At the B3LYP-D4/C-PCM level, the aqueous cleavage of the Si-N bond of Si(NH2)(OH)2-NH2 (a cluster model of silicon nitride) by HO2⁻ (keeping its O-O bond) (3 further explicit waters, etchant at 1 mol/L, associative path) (remark: this method missed its lab check; ωB97M-V's Si-N barriers are far below those from measured etch rates) shows a Gibbs free energy rise ΔG (25 °C, between the two barrier-defining points of ωB97M-V) of 44.2 kJ/mol.